With RPBE, we obtain for a non-defective Si-O bond near the SiO<sub>2</sub>-on-GaN interface (polar faces) (1.3 Å into the amorphous SiO2 from interface 1, the Ga face, (0001), of GaN against SiO2, total charge 0, reaction: among the atoms of Si-O + HCl, a step that breaks O-H and forms O-H) (remark: one path at one site in one model; a more direct path may be much lower; not checked against measurements) an E<sub>TS</sub> − E(site⁰) − E(HCl, gas) of 0.67 eV.
Calculations on the In impurity on the (111) surface of aluminum (space group Fm-3m) (unreconstructed, with the B step (close-packed, with a triangular microfacet), on the vicinal (332) surface with terraces 13.1 Å wide, one In per 8.5 Å of step, with In as an adatom on the terrace, in an hcp hollow) with PBEsol (remark: converged only to about 0.04 eV) yield a work-function shift Δφ with respect to the clean surface of -0.05 eV.
With ωB97M-V//ωB97X-D3(BJ), we obtain for gaseous Pt(OH)(dmap) (name: (1-dimethylamino-2-propoxo)(hydroxo)platinum) an energy of the relaxed cation relative to the cation at the neutral geometry of -0.68 eV and an energy of the optimised anion relative to the vertically formed anion of -0.75 eV.
Calculations on AlN in the flat-layer P6_3/mmc-type hexagonal structure (planarity imposed), with Ca on 8.33% and Ti on 8.33% of cation sites (clamped to the wurtzite phase's (0001) plane at +1% biaxial strain, one quasi-random Al40Ca4Ti4N48 cell) with r²SCAN+rVV10 yield an Al effective coordination number of 3.7, an average first-shell bond length of Al of 1.862 Å, a Ca effective coordination number of 4.6, an average first-shell bond length of Ca of 2.158 Å, a Ti effective coordination number of 4.3 and an average first-shell bond length of Ti of 1.937 Å.
With rev-vdW-DF2, we obtain for the band of the N-Hf stretch of Hf bonded to three Cl and N (mixed with the Ti-N stretch of N bonded to Hf and five Ti; one mode per cell) at the reacting site after the step HfCl4 → HfCl3* + Cl* on TiN(100), clean surface (1.2 nm² cell) (remark: the product may have lower forms) an average bond length for the stretching mode of 2.041 Å.
Calculations on the La<sub>Mg</sub> defect in ordered Mg<sub>0.25</sub>Zn<sub>0.75</sub>Se (space group P-43m) (an ordered alloy) with r2SCAN yield a Q<sub>Bader</sub>(La), q = +1 of 1.84 e.
With PW6B95-D3(BJ)//ωB97X-D3(BJ), we obtain for the gas-phase ligand-exchange reaction RhHF<sub>5</sub> + AlH<sub>3</sub> → RhH<sub>2</sub>F<sub>4</sub> + AlH<sub>2</sub>F (remark: not checked against measurements; a species has a lower, rearranged form; a species is a high-lying quartet, not what would really form) a H(products) − H(reactants) at 298 K of -255.4 kJ mol⁻¹.
Calculations on an O vacancy near the interface of orthorhombic HfO<sub>2</sub>(100) on amorphous Al<sub>2</sub>O<sub>3</sub> (5.9 Å into the orthorhombic HfO2 from interface 1, at a site bonded to 3 Hf) with HISS (remark: one site in one model; a metastable level in HSE06; the defect moves or rebonds away from this site; the same calculation in HSE06 missed its lab check) yield a thermodynamic transition level (+2/+1) with respect to the valence band maximum of orthorhombic HfO<sub>2</sub> of 5.96 eV.
With r²SCAN with half a core hole, we obtain for an O atom (neighbours Ga at 1.90 Å (which has 4 O), Ga at 1.99 Å (4 O), In at 2.26 Å (6 O), In at 2.41 Å (6 O)) in amorphous multicomponent oxide with In, Ga and Zn cations in a mole ratio of 3:2:1 (defect-free, quenched sample 3, 1 eV broadening, energy scale calibrated to ZnO's measured peak) (remark: not checked against measurements; a learned potential made the glass) a cross section at the 1st of 2 maxima in the O K-edge NEXAFS spectrum of 1.15 Mb and an O K-edge XAS intensity at the top of peak 2 of 2 (as a cross section) of 1.31 Mb.
With G0W0@ωB97X-D3(BJ)//ωB97X-D3(BJ), we obtain for gaseous ZnH(OSiMe3) (name: hydrido(trimethylsiloxo)zinc) (remark: not checked against measurements) a binding energy of occupied level 8, counted from the highest, with levels of like energy grouped of 14.3 eV, a binding energy of occupied level 9, counted from the highest, with levels of like energy grouped of 14.4 eV, a binding energy of occupied level 10, counted from the highest, with levels of like energy grouped of 15.5 eV, a binding energy of occupied level 11, counted from the highest, with levels of like energy grouped of 17.7 eV, a binding energy of occupied level 12, counted from the highest, with levels of like energy grouped of 18.1 eV and a binding energy of occupied level 13, counted from the highest, with levels of like energy grouped of 21.9 eV.
With HSE06 ΔSCF, we obtain for a Hf atom (bonded to 6 O at 2.04 to 2.21 Å; 2.1 Å from the defect's centre; 4.0 Å into the orthorhombic Hf0.5Zr0.5O2 from the interface) at an O vacancy (charge 0; 4.5 Å into the orthorhombic Hf0.5Zr0.5O2 from the interface) in a stack of layer of (100)-oriented o-Hf<sub>0.5</sub>Zr<sub>0.5</sub>O<sub>2</sub> with an amorphous SiO<sub>2</sub> underlayer (remark: atoms' shifts narrowly missed their lab check; one small model of the interface; the alloy is an ordered stand-in; the frozen core made Hf's shifts 21% too large in test molecules) a ΔBE Hf 4f vs. the mean reference line in pristine orthorhombic Hf<sub>0.5</sub>Zr<sub>0.5</sub>O<sub>2</sub> of -0.65 eV.
Calculations on In replacing Al near the interface of an amorphous Al<sub>2</sub>O<sub>3</sub> layer on amorphous InGaZnO<sub>4</sub> (2.0 Å into the amorphous Al2O3 from interface 2, at a site bonded to 4 O, Fermi level at the VBM of amorphous InGaZnO4, against tetragonal In and fcc Al) with HSE06 (remark: one site in one model; a hybrid's energy for a metal is a doubtful reference; not checked against measurements) yield an E<sub>f</sub> (q = 0) of 5.02 eV.
Calculations on NbN (space group Fm-3m) (in compression along [110], other stresses relaxed) with r2SCAN (remark: in r2SCAN the structure is unstable, or nearly so, even before it's strained) yield a minimum Nb–N distance at maximum stress among atoms that are neighbors in the unstrained crystal of 2.2 Å and a maximum Nb–N bond length at peak stress (bonds as defined in the unstrained crystal) of 2.20 Å.
With r2SCAN, we obtain for an In atom (bonded to 6 O; 2.62 Å from the defect) at an O vacancy (charge +2; the missing O was bonded to 4 In; nearest metals In at 2.1 Å, In at 2.3 Å, In at 2.5 Å, In at 2.6 Å and In at 3.3 Å) in a-In-Zn-O (cation ratio In:Zn = 2:1) (remark: not checked against measurements; a learned potential made the glass; without the cell's charged background, about 0.2 eV higher per unit of positive charge; with the core hole its sign may differ) an In 1s BE shift (initial state only) vs. mean In BE of the defect-free film of -0.38 eV and an initial-state contribution to the In 1s binding energy shift, referenced to the same atom with no defect present of 0.06 eV.
With RPBE, we obtain for Mn substituting for Mo at the coincidence interface of tetragonal MoSi<sub>2</sub>(110) with N-terminated TiN(111) (one solute atom per 0.71 nm², matched at 4:9 surface cells, rotated by 0.1°, TiN strained by 0.9% and 0.6%) (remark: not checked against measurements; an idealized interface, with no sites tried inside the TiN; the solute relaxes over 1 Å off that site) a ΔE<sub>seg</sub> for the lowest-energy segregation site, bulk MoSi<sub>2</sub> substitutional reference (negative = attractive) of -1.17 eV.
Calculations on the As<sub>O</sub> defect in α-aluminium oxide (space group R-3c) (net spin 1 μB at charge +2 and 0 μB at charge +1) with HSE06 (remark: one charge is never the lowest (negative U); such values missed their lab check) yield an emission linewidth at 0 K for electron capture by the +2 charge state of 0.70 eV and an emission bandwidth at 0 K for hole capture by a center of charge +1 of 0.64 eV.
With r²SCAN with a full core hole, we obtain for an O atom (neighbours Ga at 1.84 Å (which has 4 O), Zn at 1.94 Å (4 O), Zn at 2.08 Å (5 O), Zn at 2.32 Å (5 O)) in a-Ga-Zn-O (cation ratio Ga:Zn = 1:5) (defect-free, quenched sample 3, 1 eV broadening, energy scale calibrated to ZnO's measured peak) (remark: not checked against measurements; a learned potential made the glass) a cross section at the 1st of 2 maxima in the O K-edge NEXAFS spectrum of 0.95 Mb and an O K-edge XAS intensity at the top of peak 2 of 2 (as a cross section) of 0.89 Mb.
Calculations on the reaction N2H4* → NH2NH* + H* on Ir(111) precovered with 1.2 (EtCp) per nm² (1.61 nm² cell) with harmonic transition-state theory on RPBE//rev-vdW-DF2 yield a log10 of the forward rate coefficient in s⁻¹ at 200 °C of 3.8, a log10 of the forward rate coefficient in s⁻¹ at 300 °C of 5.2, a log10 of the forward rate coefficient in s⁻¹ at 400 °C of 6.2 and a log₁₀(k_−1/s⁻¹), reverse step, per site with θ = 1 for each reacting adsorbate, T = 300 °C of 6.7.
Calculations on interstitial H in amorphous In-Si oxide (In:Si = 14:1) (charge -1, as a hydroxyl whose O is bonded to In at 2.20 Å, In at 2.23 Å, In at 2.42 Å, with the next O 2.09 Å from H) with r2SCAN (remark: a learned potential made the glass; this method's wavenumbers just missed their lab check) yield a harmonic O-H stretching frequency of 3780 cm⁻¹, an O-H bond length of 0.963 Å and a q<sub>Bader</sub>(H) of 0.56 e.
With ωB97X-D3(BJ), we obtain for gas-phase SiH<sub>3</sub>N(CH<sub>3</sub>)<sub>2</sub> + CH<sub>3</sub>SH ⟶ SiH<sub>2</sub>(N(CH<sub>3</sub>)<sub>2</sub>)(SCH<sub>3</sub>) + H<sub>2</sub> a Si-S bond length in the first product (bond formed by the reaction) of 2.13 Å, a Mayer bond order of the new Si-S bond in the first product of 1.14, a q<sub>Hirshfeld</sub>(Si) in product 1 of 0.32 e, a length of the new H-H bond in the second product of 0.76 Å and a MBO(H–H) for the new bond in product 2 of 1.00.
Calculations on the Si<sub>Ga</sub>-Cd<sub>Ga</sub> associate in hexagonal gallium(III) nitride (charge +1, spin 1/2, about C1 symmetry, nucleus: N with 3 Ga at 1.90 to 1.93 Å and 1 Cd at 2.13 Å, 3.53 Å from the atom with the most spin) with PBEsol on HSE06 geometries yield an a<sub>iso</sub>(¹⁴N) of 1.37 MHz, an axial part b of the ¹⁴N hyperfine interaction (A∥ = a<sub>iso</sub> + 2b) of 3.12 MHz, a ¹⁴N NQCC of 0.57 MHz and a net spin within the atom's Voronoi cell of 0.062 electrons.
With rev-vdW-DF2, we obtain for adsorbed atomic Cl on Si-terminated Mo<sub>3</sub>Si(110) precovered with 17.7 × 10¹⁴ F atoms/cm² (1.35 nm² cell) (remark: the surface itself rearranges; the layer rearranges into a higher form than its reference, and a lower one may exist) a sum of net atomic Bader charges over the adsorbate of -0.58 e, an adsorption-induced work function change of -0.19 eV and an ω<sub>max</sub> of the adsorbate (harmonic) of 237 cm⁻¹.
Calculations on S on the Si site at the (114)[1-10] symmetric tilt grain boundary in C11b MoSi<sub>2</sub> (substituting for Si 2.0 Å from the boundary plane, one solute atom per 0.81 nm²) with r2SCAN (remark: not checked against measurements) yield a segregation energy from substitutional solution in the MoSi<sub>2</sub> bulk (negative when the solute is bound) of -0.88 eV.
With r2SCAN, we obtain for an O atom (bonded to 1 In, 1 Ga and 2 Zn; to 1 In, 1 Ga and 1 Zn without the defect; 3.79 Å from the defect) at interstitial H (charge -1; as a hydroxyl; nearest metals Zn at 2.3 Å, Zn at 2.7 Å, Zn at 2.7 Å, Ga at 2.8 Å and In at 2.8 Å) in amorphous multicomponent oxide with In, Ga and Zn cations in a mole ratio of 1:1:4 (remark: not checked against measurements; a learned potential made the glass; metals trap two of the electrons, and in HSE06 such forms are almost never as stable as charge +1; includes a lasting rearrangement of the glass; without the cell's charged background, about 0.2 eV higher per unit of positive charge; with the core hole its sign may differ) an O 1s BE shift (initial state only) vs. mean O BE of the defect-free film of 0.63 eV and an initial-state contribution to the O 1s binding energy shift, referenced to the same atom with no defect present of 0.71 eV.
Calculations on the etch step (*O)2SiF2 + HF(g) + NH3(g) → (*O)SiF3 + *OH + NH3(g) (HF breaking the Si-O back bond, with NH3 as the proton's relay; once the site has reacted with 1 HF) on amorphous SiO2 with 4.1 OH per nm² (at a site where one Si atom starts bonded to F at 1.57, F at 1.57, O at 1.61, O at 1.61 Å, 1.45 nm² cell) with transition-state theory on r²SCAN+rVV10 (remark: this method missed its lab check on barriers; one patch of a glass that a learned potential made; one site of one small amorphous model; the products lie above the transition state; the surface is metastable, as it has a lower form) yield a log10(k/s⁻¹) from the adsorbed state at 25 °C of 2.1, a log10(k/s⁻¹) from the adsorbed state at 250 °C of 6.8 and a log10(k/s⁻¹) from the adsorbed state at 600 °C of 9.3.
With harmonic transition-state theory on r²SCAN+rVV10//rev-vdW-DF2, we obtain for the reaction Ni(tmeda)Cl2* → NiCl2* + tmeda* on Al/Ni-terminated NiAl(110) precovered with 11.0 H per nm² (1.64 nm² cell, tmeda: tetramethylethylenediamine) (remark: the same calculation in rev-vdW-DF2 missed its lab check on clean surfaces' barriers; only an estimate, as no saddle converged; may be too fast, as any rise to the separated fragments isn't counted; may be bound too weakly, as this method favours another spin) a log10 of the forward rate coefficient in s⁻¹ at 200 °C of 5.7, a log10 of the forward rate coefficient in s⁻¹ at 300 °C of 7.0 and a log10 of the forward rate coefficient in s⁻¹ at 400 °C of 7.9.
Calculations on the Zr<sub>Al</sub>-Hf<sub>Al</sub> associate in w-aluminum nitride (charge 0, spin 1, about Cs symmetry, nucleus: Al with 4 N at 1.82 to 1.90 Å, 3.22 Å from the atom with the most spin, mean of 2 alike) with r²SCAN on HSE06 geometries (remark: the ground state is unsure) yield an e²qQ/h of ²⁷Al of 2.89 MHz and a net spin within the atom's Voronoi cell of 0.014 electrons.
With r2SCAN, we obtain for a vacancy of Al next to a vacancy of As in zinc-blende AlAs (space group F-43m) (charge 0) an average net Bader charge of 2 arsenic atoms at a distance of 5.1 Å from the defect centre of -2.00 e.
With r2SCAN, we obtain for polar orthorhombic (Pca21) ZrO<sub>2</sub> with La on 6.25% of the cation sites and compensating vacancies on 1.56% of the O sites ((001) film at -3% biaxial strain, one quasi-random Zr30La2O63 cell, uniform polarization reversal with the polar and spacer layers swapping roles) (remark: the same calculation in r2SCAN+rVV10 missed its lab check; real films switch at far lower fields) an intrinsic coercive field from the maximum slope of the switching path, forward of 9.8 MV/cm and an intrinsic coercive field from the maximum slope of the switching path, backward of 3.5 MV/cm.
With rev-vdW-DF2, we obtain for CH<sub>3</sub>C on the (101) face of Al/Cu-terminated θ-CuAl<sub>2</sub> a sum of net atomic Bader charges over the adsorbate of -1.53 e, an adsorbate-induced work function change, one adsorbate per 1.41 nm² of -0.12 eV and an ω<sub>max</sub> of the adsorbate (harmonic) of 2962 cm⁻¹.
Calculations on Mn diffusion via vacancies in divanadium nitride (space group P-31m) (on V's site, paired with a vacancy of V) with r2SCAN yield a Bader charge on Mn at the saddle point of 0.33 e, a μ(Mn) at the transition state of 1.97 μ_B, a relaxation volume at the saddle point of -1.1 Å³, a nearest manganese-nitrogen distance at the transition state of 1.93 Å and a nearest manganese-vanadium distance at the transition state of 2.27 Å.
With PBEsol, we obtain for Sn diffusing along the (10-11)[1-210] STGB of hcp Ru (remark: the same calculation in r2SCAN missed its lab check) a segregation energy relative to the most stable site in bulk Ru (negative = favourable) of -0.25 eV.